[r2SCAN+rVV10] vacuum-separated ZrO2 (-111) slab containing 6 cation layers and constructed from the monoclinic structure (space group P21/c), bare, doped with 1 N for O and 1 F for O per 44 Å² cell, dopants in the second cation layer (remark: not checked against measurements): mean number of cations bound to F = 3, mean distance from F to its bonded neighbours = 2.200 Å, mean Bader charge qB of fluorine = -0.80 e, mean number of cations bound to N = 4, mean distance from N to its bonded neighbours = 2.150 Å, mean Bader charge qB of nitrogen = -1.68 e